Simulation summary

## gaseous Cr(OAc)3⁻, quintet, anion of: tris(acetato)chromium
ωB97X-D3(BJ) results
shortest Cr-O distance (center to ligand): 2.033 Å
longest Cr-O distance (center to ligand): 2.638 Å
smallest O-Cr-O angle: 55 degrees
largest O-Cr-O angle: 163 degrees